DFT results

Ag₃Sn (100)/Cu₃Al (001) by r2SCAN+rVV10 -> ideal work of separation 2.24 J m-2, d_min (film–substrate) 2.57 Å, contact potential difference (CPD) -0.31 eV